Computed values

ωB97M-V/SMD//B3LYP-D4 gives Ga–P bond cleavage in Ga(OH)$_2$(H$_2$O)-PH$_2$ (a cluster model of GaP) by OH⁻ in aqueous solution (explicit solvation by 4 extra waters, 1 molar etchant, hydrolytic mechanism) (remark: this method missed its lab check; the vibrations don't confirm a saddle; includes the metal's uptake of water; the metal may hold too few waters) a G$_{rel}$ of the first TS (Ga-O forming, Ga-P breaking) at 25 °C, referenced to the free reactants of 36.0 kJ mol⁻¹.

ωB97M-V/C-PCM//B3LYP-D4 gives the aqueous cleavage of the Si-H bond of Si(OH)-H on an edge of a ten-atom cage cut from silicon and capped with H, as on a (100) face (a cluster model of silicon) by water (extra explicit H2O: 3, medium: pure water, mechanism: associative) (remark: this method missed its lab check; in ωB97M-V/SMD it lies below a neighboring minimum, so is no barrier from that side) a relative Gibbs free energy of TS1 (Si-O bond forming and 2 H transfers, 25 °C, separated reactants set to zero) of 91.5 kJ mol⁻¹.

LC-ωPBE-D3(BJ)/SMD//B3LYP-D4 gives the reaction SiF$_3$-SiH$_3$ + OH⁻ (Si-Si cleavage, aqueous, Si cluster model) (1 M etchant, 3 more waters treated explicitly, associative channel) (remark: this method missed its lab check; no saddle was found, so a constrained structure stands in for it) a ΔG‡(TS1) vs. separated reactants (Si–O formation, 25 °C) of 45.7 kJ mol⁻¹.

LC-ωPBE-D3(BJ)/SMD//B3LYP-D4 gives the aqueous cleavage of the Si-N bond of Si(NH2)F2-NHSiH3 (a cluster model of silicon nitride) by H3PO4 (3 further explicit waters, etchant at 1 mol/L, associative path) (remark: this method missed its lab check; the vibrations don't confirm a saddle) a ΔG‡(TS1) vs. separated reactants (Si–O formation, 25 °C) of 34.1 kJ mol⁻¹.

r²SCAN-D4/SMD//B3LYP-D4 gives Si–Si bond rupture in aqueous medium with F⁻ as the etching species (silicon represented by the cluster Si(SiH$_3$)(OH)F–SiH$_3$) (1 M etchant, 3 more waters treated explicitly, associative channel) (remark: this method missed its lab check; in ωB97M-V/SMD it lies below a neighboring minimum, so is no barrier from that side) a ΔG‡(TS1) vs. separated reactants (Si–F formation, 25 °C) of 8.4 kJ mol⁻¹.

ωB97M-V/SMD//B3LYP-D4 gives the oxidative attack of aqueous HO$_2$⁻ on the Ge–Si bond of the GeH(SiH$_3$)(OH)–SiH$_3$ cluster model of SiGe (microsolvated by 3 additional H2O, c(etchant) = 1 mol/L, oxidation in multiple steps) (remark: this method missed its lab check; the vibrations don't confirm a saddle) a ΔG‡(TS1) vs. separated reactants (Si–O formation, 25 °C) of 26.3 kJ mol⁻¹.

r²SCAN-D4/SMD//B3LYP-D4 predicts that the breaking of the In-N bond in a cluster model of InN, InCl$_2$(H$_2$O)-NH$_2$, on reaction with HBr in the aqueous phase (with 3 extra waters treated explicitly, 1 mol L⁻¹ preassembled etchant, metal first coordinates the incoming group) (remark: this method missed its lab check; the vibrations don't confirm a saddle; includes the metal's uptake of water; the metal may hold too few waters) has a ΔG‡(TS1) vs. separated reactants (In–Br formation, 25 °C) of -26.9 kJ mol⁻¹.

ωB97M-V/C-PCM//B3LYP-D4 predicts that the aqueous oxidation of the Si-Si bond of Si(SiH3)F2-SiH3 (a cluster model of silicon) by HO2⁻ (3 further explicit waters, etchant at 1 mol/L, multistep oxidation) (remark: this method missed its lab check; no saddle was found, so a constrained structure stands in for it) has a ΔG‡(TS1) vs. separated reactants (Si–O formation, 25 °C) of 18.6 kJ mol⁻¹.

PBE0-D3(BJ)/SMD//B3LYP-D4 gives the aqueous oxidation of the Si-As bond of SiH2(OH)-AsH2 (a cluster model of arsenic-doped silicon) by H2O2 (3 further explicit waters, etchant at 1 mol/L, multistep oxidation) (remark: this method missed its lab check; in ωB97M-V/SMD it lies below a neighboring minimum, so is no barrier from that side) a Gibbs free energy of the first transition state (Si-O bond formation and H transfer) relative to the separated reactants at 25 °C of 61.6 kJ mol⁻¹.

DLPNO-CCSD(T)/CBS//B3LYP-D4 plus ωB97M-V/SMD solvation predicts that the Si(OH)$_3$-CH$_3$ + H$_2$O$_2$ reaction in water (Si–C bond oxidation, low-k OSG cluster model) (microsolvated by 3 additional H2O, c(etchant) = 1 mol/L, oxidation in multiple steps) (remark: this method missed its lab check; in ωB97M-V/SMD it lies below a neighboring minimum, so is no barrier from that side) has a relative Gibbs free energy of TS1 (Si-O bond forming and 2 H transfers, 25 °C, separated reactants set to zero) of 108.4 kJ mol⁻¹.

ωB97M-V/SMD//B3LYP-D4 gives HF-assisted hydrolysis of the Si–N bond in the silicon nitride cluster model SiF$_3$-NHSiH$_3$ in aqueous solution (1 M etchant, 3 more waters treated explicitly, associative channel) (remark: this method missed its lab check; in ωB97M-V/SMD it lies below a neighboring minimum, so is no barrier from that side; the vibrations don't confirm a saddle) a ΔG‡(TS1) vs. separated reactants (Si–O formation, 25 °C) of 29.5 kJ mol⁻¹.

LC-ωPBE-D3(BJ)/SMD//B3LYP-D4 gives the aqueous cleavage of the Si-O bond of Si(OH)3-OGe(OH)3 (a cluster model of SiGe's oxide) by water (3 further explicit waters, in pure water, associative path) (remark: this method missed its lab check; in ωB97M-V/SMD it lies below a neighboring minimum, so is no barrier from that side) a ΔG‡(TS1) vs. separated reactants (Si–O formation, 25 °C) of 53.4 kJ mol⁻¹, a free energy of the third activated complex (H transfer) relative to the sum of the individual reactant free energies at 25 °C of 65.0 kJ mol⁻¹ and a fourth transition-state free energy with respect to infinitely separated reactants (silicon–oxygen bond cleavage, 25 °C) of 65.4 kJ mol⁻¹.

r²SCAN-D4/SMD//B3LYP-D4 gives the breaking of the Ti-O bond in a cluster model of TiO$_2$, Ti(OH)$_3$-OTi(OH)$_3$, on reaction with HF in the aqueous phase (explicit solvation by 3 further H2O, 1 mol dm⁻³ etchant, mechanism in which the metal first coordinates the new ligand) (remark: this method missed its lab check; in ωB97M-V/SMD it lies below a neighboring minimum, so is no barrier from that side; includes the metal's uptake of water; the metal may hold too few waters; forms with a further bridge, which can be much lower, were left out) a Gibbs free energy of the first transition state (Ti-F bond formation and H transfer) relative to the separated reactants at 25 °C of 9.9 kJ mol⁻¹.

r²SCAN-D4/SMD//B3LYP-D4 gives the attack of OH⁻, accompanied by N(CH$_3$)$_4$⁺, that cleaves the Si–O bond of SiF$_3$-OSiH$_3$ (a molecular model of SiO$_2$) in water (3 extra explicit H2O, [preassociated etchant] = 1 M, associative mechanism) (remark: this method missed its lab check; no saddle was found, so a constrained structure stands in for it; in ωB97M-V/SMD it lies below a neighboring minimum, so is no barrier from that side) a Gibbs free energy of the first transition state (Si-O bond formation and H transfer) relative to the separated reactants at 25 °C of 25.4 kJ mol⁻¹.

ωB97M-V/C-PCM//B3LYP-D4 predicts that the aqueous cleavage of the Si-O bond of SiF-O at a corner of the cage Si4O6, whose other corners bear H (a cluster model of SiO2) by F⁻ (1 M etchant, 3 more waters treated explicitly, associative channel) (remark: this method missed its lab check; in ωB97M-V/SMD it lies below a neighboring minimum, so is no barrier from that side) has a ΔG‡(TS1) vs. separated reactants (Si–F formation, 25 °C) of 40.1 kJ mol⁻¹.

ωB97M-V/SMD//B3LYP-D4 predicts that the aqueous oxidation of the Si-Ge bond of Si(GeH3)2F-GeH3 (a cluster model of SiGe) by peracetic acid (3 further explicit waters, etchant at 1 mol/L, multistep oxidation) (remark: this method missed its lab check; in ωB97M-V/SMD it lies below a neighboring minimum, so is no barrier from that side) has a Gibbs free energy of the first transition state (Si-O bond formation and H transfer) relative to the separated reactants at 25 °C of 45.1 kJ mol⁻¹.